Q: What does r2SCAN+rVV10 give for TlSbCl4 [P21/c]?
A: The formation energy is -1.13 eV/atom.

Task: estimate the r2SCAN result for the (11-20) surface of Fe4AlGe [P3m1].
Answer: work function φ 4.64 eV

Q: What does HSE06 give for CsLaW2O8 [P4/nnc]?
A: The calculated energy band gap is 6.13 eV.

Task: estimate the r2SCAN result for pyrochlore Sn2Ta2O7.
Answer: formation energy -2.36 eV/atom

Q: What does r2SCAN give for the (310) surface of Zr5TaSi4 [P4/m]?
A: The work function φ is 3.83 eV.

Q: What does a search for surface states (r2SCAN) give for Ga5P3Te3 [Pc] (remark: a narrow gap among heavy atoms, without spin-orbit coupling)?
A: The calculated total in-gap energy width of surface states is 0.04 eV, the calculated extent of occupied surface states into the band gap is 0.00 eV and the calculated in-gap extent of unoccupied surface states below the bulk CBM is 0.04 eV.

Q: What does r2SCAN give for a (010)-oriented surface of Cu2MgSiSe3S [Pmn21]?
A: The surface energy γ is 0.21 J m-2.

Task: estimate the r2SCAN result for scheelite-type BaMoO4 [I41/a].
Answer: elongation of the equilibrium crystal shape 1, flatness of the Wulff construction 1.18, fraction of the Wulff shape covered by the predominant {hkl} family 46 %, Wulff-shape surface energy Σγ_hkl A_hkl/ΣA_hkl 0.503 J m-2, 5 nm particle formation energy -2.693 eV/atom and equilibrium morphology sphericity 0.93